Task: estimate the r2SCAN result for an O atom (bonded to 3 In; 3.81 Å from the defect) at two interstitial H from a split H2 (charge 0; as one H on metal and a hydroxyl; the metals nearest to either H are In at 1.8 Å, Ga at 2.6 Å, In at 2.7 Å, In at 2.7 Å and In at 2.8 Å) in amorphous In-Ga mixed oxide with a molar In-to-Ga ratio of 2:1 (remark: such values missed their lab check; a learned potential made the glass).
Answer: quadrupole coupling C_Q of ¹⁷O 5.20 MHz and field-gradient asymmetry η 0.41